Formula, Case, Theory, Remark, on-site IFC of Au (softest axis) [eV/Å²], Au self-force constant in the principal direction of intermediate stiffness [eV/Å²], on-site IFC of Au (stiffest axis) [eV/Å²]
AlN, "gold in an interstitial position, defect charge of +1", PBEsol, "rough, as an atom is too loosely held to be harmonic", 2.2, 15.4, 45.8